Simulation summary

Compound; Symmetry; System; Method; Remark; Result
non-crystalline Nb2O5; -; one He atom, transition state with closest guest–host pair He···O at 2.12 Å, in one cell's bottleneck, bounded by a ring of 7 Nb plus 7 O and centred 1.98 Å from the nearest atom of the glass without the guest; r²SCAN+rVV10; a learned potential made the glass; "Bader topological charge of He -0.03 e; max. atomic displ. (host atoms) 0.22 Å; strain energy E_strain of the host glass 0.14 eV"
bromine atom replacing selenium in a free-standing 1T-HfSe2 monolayer; -; -; hybrid DFT (HSE06); such sites, shapes and spins missed their lab check; "total spin moment, charge state +1 0.0 μ_B; d(Br–Hf) to the nearest neighbour at q = +1 2.86 Å; Bader charge of the Br atom in charge state +1 -0.68 e"
Nb; Im-3m; free-standing 0.63 nm diameter [110] nanowire, 8 atoms per repeat; RPBE on rescaled r²SCAN geometries; -; density of states at the Fermi level 0.803 states/(eV atom)
diamond-cubic Ge; #227; O_i–S_Ge complex, at the measured lattice, charge 0, atom: O with 2 Ge at 1.77 to 1.81 Å, part of the defect; HSE06 ΔSCF on r²SCAN geometries; "such values missed their lab check; one k-point can split like atoms by about 0.3 eV"; O 1s BE shift referenced to the O_i defect with charge 0 0.31 eV
initially clean diamond(100)-(2×1) with symmetric dimers after adsorption of 7.9 F atoms per nm²; -; removal of one surface atom as CF2(g), surface area of 1.01 nm² per cell; rev-vdW-DF2//r²SCAN+rVV10; "not checked against measurements; an upper bound; r2SCAN+rVV10's magnetism here may be an artefact"; energy cost of removal at the easiest site found, with any ligands abstracted from the surface 8.20 eV
amorphous TiO2 with 4.1 OH/nm²; -; "MoO2Cl2 adsorbed on a full inhibitor layer of (dimethylamino)trimethylsilane (bound by SiMe3(NMe2) + H* → SiC3H9* + C2H7N; 3.4 per nm²), less one molecule per cell,, supercell area 1.46 nm², p_gas = 10 Pa"; transition-state theory on ωB97M-V//r²SCAN+rVV10; "not checked against measurements; one patch of a glass that a learned potential made; with estimated vibrations"; log₁₀ of the equilibrium fractional surface coverage of the undissociated molecule at 400 °C, reactions excluded -7.8
He + Rh system (two neutral atoms in free space); -; for the lowest-energy unrestricted determinant found; scalar-relativistic r²SCAN; -; "net number of unpaired spins at a separation of 2.4 Å 3; net number of unpaired spins at a separation of 2.6 Å 3; net number of unpaired spins at a separation of 2.8 Å 3"
CH2N(CH2)NH2 adsorbed on Ir(111); -; -; rev-vdW-DF2; this method missed its lab check; energy of formation from CH4(g), NH3(g) and H2(g) 1.91 eV
AlRu; #221; randomly distributed Ru vacancies, 24% of Ru sites, equivalent to 11.8 per 100 total lattice sites, no thermal vibrations, isotropic average; LDA + Kubo-Greenwood on PBEsol geometries; not checked against measurements; "ρ_res 74.5 μΩ cm; concentration-normalised residual resistivity of the defects 6.3 μΩ cm per % of sites"
loss of one Cl atom from adsorbed SiClF2 to the surface, forming SiF2* and Cl*, on Si-terminated Mo3Si(110); -; -; optB88-vdW//rev-vdW-DF2; the same calculation in rev-vdW-DF2 missed its lab check; activation energy (Ea) relative to the adsorbed reactant state 0.46 eV
dimerized Si(100) (2×1) with a monolayer of Cl, one on each dimer atom; -; "surface Si atom (bonded to 3 Si, and to Si of the adsorbate; 1.8 Å below the adsorbate-free surface's top heavy atom) beside reacted Si2H6 (split into ClH3Si (with Cl from the slab, with no bond to the surface) and SiH3 (on Si)), coverage 0.85 × 10¹⁴ cm⁻²"; HSE06 ΔSCF on r²SCAN+rVV10 geometries; "its lab check passed, but had no case like this; other products may be lower"; "Si 2p3/2 core-level binding energy (CLBE, from the surface's pre-adsorption vacuum level, aligned to one measured peak) 105.06 eV; Si 2p3/2 BE shift from the substrate signal -0.01 eV"
gallium zinc oxide (amorphous, 1 Ga per 5 Zn); -; "O atom (neighbours Ga at 1.84 Å (which has 4 O), Zn at 1.87 Å (3 O), Zn at 1.94 Å (4 O); 2.41 Å from the defect) at an O vacancy (charge +2; the missing O was bonded to 1 Ga and 3 Zn; nearest metals Zn at 2.1 Å, Zn at 2.2 Å, Zn at 2.3 Å, Ga at 2.4 Å and Zn at 3.5 Å)"; DFT (r2SCAN); "such values missed their lab check; a learned potential made the glass; includes a lasting rearrangement of the glass"; "oxygen-17 quadrupolar coupling C_Q 4.96 MHz; EFG tensor asymmetry 0.25"
initially bare TiN(100), then modified (N replaced by 2 O: 5.6 per nm²); -; recoil ejection of O from the surface, kick along the outward normal to the O atom, which has 2 O-Ti bonds to the surface and lies 0.02 Å below the highest atom, 0.71 nm² cell at 0 K, one trajectory after a recoil of 11.93 eV; r²SCAN molecular dynamics; -; "O restoring force (t = 43.87 fs) 1.19 eV/Å; O restoring force (t = 53.8 fs) 0.79 eV/Å; O restoring force (t = 64.36 fs) 0.43 eV/Å"
adsorbed CH3C(CH2)OH on Mo(110); -; -; r²SCAN+rVV10//rev-vdW-DF2; the same calculation in rev-vdW-DF2 missed its lab check; "adsorption energy E_ads (negative = bound) -2.12 eV; energy of formation from CH4(g), H2O(g) and H2(g) 1.61 eV"
coincidence interface of Cu(111) with Ti-terminated TiN(111); -; near-coincidence 4:3 cell, rotated through 30°, TiN layer under -2.4% and -2.4% in-plane strain; DFT (PBEsol); "not checked against measurements; an idealized interface"; work of cleaving inside the Cu, leaving its interfacial layer attached 3.12 J m-2
borophosphosilicate glass with three B and two P to 14 Si (modelled as Si28B6P4O75); -; reaction P=O + NH3 → P(NH2)-OH of one molecule with one P=O bond, lowest found in a search over such bonds; PBE0-D3(BJ) on r²SCAN+rVV10 geometries; "barely checked against measurements; the glass is a bond-switching model; probably about 0.2 eV too low, to judge by coupled cluster on molecules"; transition-state energy relative to the gas-phase molecule and pristine glass 0.97 eV